Calculated properties

compound	space group	theory	modulus of rigidity (Hill average) [GPa]	Hill-averaged Young's modulus [GPa]	Poisson's ratio (Voigt–Reuss–Hill average)	longitudinal acoustic velocity (polycrystalline average) [km/s]	speed of sound (shear waves, polycrystal) [km/s]	elastic Debye temperature θ_D [K]
triclinic Zn2GeSiSbP3	P1	PET-MAD-S 1.6 (machine-learned potential)	43.87	109.2	0.245	5.465	3.177	378.6